Compound & Case & Method & Remark & Minimum bond length from adsorbed-species cobalt to surface silicon [Å] & Nearest-neighbor distance from adsorbate Co to surface Co [Å] & Minimum bond length from adsorbed-species carbon to surface cobalt [Å] & Maximum Co-C bond length within the adsorbate [Å] & max. C-C bond length (adsorbate) [Å] & Maximum C-O bond length within the adsorbate [Å] \\
\hline
CoCp(CO)2 adsorbed on Co/Si-terminated CoSi(100) precovered with 6.4 Cl per nm² & 1.56 nm² cell & rev-vdW-DF2 & the surface itself rearranges; the layer rearranges into a higher form than its reference, and a lower one may exist & 2.40 & 2.61 & 1.82 & 2.13 & 1.44 & 1.18 \\